Computed values

Compound & Symmetry & Theory & Formation energy [eV per atom] \\
\hline
Hf2TiNiSi4 & Pm & GGA-PBEsol & -0.62 \\